Calculated properties

VSi2 (vanadium disilicide) (space group Fddd) by PBE => density of states within about 0.2 eV of the Fermi energy 0.477 states/eV per atom
HfTaSe3Te (space group Pm), Y_Hf (next to 6 Se), with 12.5% yttrium by PBE+D3(BJ) => density of states within about 0.4 eV of the Fermi energy 0.382 states/eV per atom
BiInI2Br4 (space group P1), sheet, 1 layer by PBE0@PBE => EA 3.97 eV
BiSb3Se2Te4 (space group P1), Bi_Sb⁰ (site 1 of 3), 30-atom simulation cell by HSE06 => theoretical max. energy gap near EF 0.390 eV, theoretical ε(lowest unoccupied) − ε(highest occupied) 0.390 eV